First-principles data

Mg₂ScS₃ [P6₃/mmc] by r2SCAN+rVV10 -> contrast of the reflectance between polarisations at 1550 nm 24 points
ZnB4N4 [P-6m2] by r2SCAN+rVV10 -> contrast of the reflectance between polarisations at 1550 nm 26 points